{"formula": "rhodium(III) oxide hydroxide", "sg": "Fdd2, orthorhombic", "xc": "r²SCAN+D4", "ρ_calc [g/cm3]": 6.92}
{"formula": "BiSb3Cl2", "sg": "Pnma, orthorhombic", "xc": "HSEsol", "volume per atom [Å³/atom]": 32.4}
{"formula": "MgZn2W3O12", "sg": "R3m, rhombohedral", "xc": "PBE", "volume per atom [Å³/atom]": 26.6}
{"formula": "LiCuO2", "sg": "C2/m, monoclinic", "xc": "HSE06", "calculated minimum direct band gap [eV]": 2.77}
{"formula": "RuSiAt", "sg": "P2_1/c, monoclinic", "xc": "r2SCAN", "ρ_calc [g/cm3]": 8.52}
{"formula": "NaBeP", "sg": "P4/nmm, tetragonal", "xc": "a fit to the RPA's screening (on r²SCAN's bands)", "range-separation parameter of the model dielectric function [Å⁻¹]": 1.20}
{"formula": "half-Heusler LuPdSb", "xc": "r²SCAN+rVV10", "volume per atom [Å³/atom]": 22.4}
{"formula": "MnBe2", "sg": "Fd-3m", "xc": "r2SCAN", "E_f [eV per atom]": -0.24}
{"formula": "ThPt2", "sg": "Imma, orthorhombic", "case": "treated as non-magnetic", "xc": "PBE", "E_f [eV per atom]": -1.09}
{"formula": "Mn4NBr5", "sg": "I4_1/a, tetragonal", "case": "transition: Néel", "xc": "r²SCAN+U+rVV10 fit to orders, Monte Carlo", "Néel temperature from energy mapping [K]": 72}
{"formula": "AcNbO4", "sg": "I41/a", "xc": "DD-r²SCANH with spin-orbit coupling", "energy by which the lowest direct gap exceeds the band gap with the DD-r2SCANH functional [eV]": 0.10}
{"formula": "alpha-ThSi2-type LaSi2", "sg": "I41/amd", "xc": "r2SCAN", "magnetic moment per atom [μ_B/atom]": 0.00}